We ran r²SCAN+rVV10 on ordered ZrSe0.75Te1.25 in #8 and found that its mean distance from the Zr site to its 6 nearest neighbours is 2.847 Å.
We ran WC on antifluorite Cl6K2Re in #225 (remark: not the ground state) and found that its net moment is 0.33 μB/atom.